DFT results

According to r2SCAN+rVV10 with HSE06 band edges, P-3m1 HfS2(0001) on I41/amd TbAsO4(100) (remark: 4f levels left out) has a VBO (HfS2 relative to TbAsO4) of 2.04 eV and a CBO (HfS2 relative to TbAsO4) of -2.11 eV.

At the r2SCAN+rVV10 with HSE06 band edges level, CuPd (110)/WO3 (001) shows a Schottky barrier Φn of 0.33 eV.

According to HSE06 + SOC, Al0.5625Ga0.4375As0.875P0.125/In0.625Ga0.375P on GaAs(001) has a CBO (In0.625Ga0.375P relative to Al0.5625Ga0.4375As0.875P0.125) of -0.283 eV, a VBO (Al0.5625Ga0.4375As0.875P0.125 relative to In0.625Ga0.375P) of 0.091 eV, a calculated bandgap of Al0.5625Ga0.4375As0.875P0.125 of 1.937 eV and a calculated bandgap of In0.625Ga0.375P of 1.745 eV.

According to r2SCAN+rVV10, cubic PdCu3 (100) on cubic ZnSe (100) (remark: this method failed a lab check: work of separation) has an ideal work of separation of 1.70 J/m^2.

At the r2SCAN+rVV10 level, tetragonal HgCdTe2 (001) [zincblende (100)] on cubic Mg2Si (110) shows an ideal work of separation of 0.76 J/m^2, a shortest interfacial contact distance of 2.64 Å and an interface dipole potential step ΔV of 0.14 eV.

At the r2SCAN with HSE06 band edges level, a film of Hf on α-Ga2O3 (0001) (remark: this method failed its lab check) shows a Schottky barrier Φn of -0.49 eV and a Schottky barrier Φp of 5.12 eV.

According to r2SCAN+rVV10, orthorhombic KO (111) on hexagonal CuI (10-10) has an ideal work of separation of 0.20 J/m^2, a shortest interfacial contact distance of 3.14 Å and an interface dipole potential step ΔV of -2.39 eV.

According to r2SCAN with HSE06 band edges, a film of CoSi on Si (001), with interfacial Bi (remark: this method failed its lab check) has a Schottky barrier Φn of 0.44 eV and a Schottky barrier Φp of 0.68 eV.